When tetragonal (P42/nmc) ZrO2 co-doped with 12.5 at.% Lu and 12.5 at.% Nb (cation basis) (cell and ions relaxed to zero stress, single Zr24Lu4Nb4O64 SQS cell) is calculated with r2SCAN+rVV10, the volume per cation is 33.75 Å^3.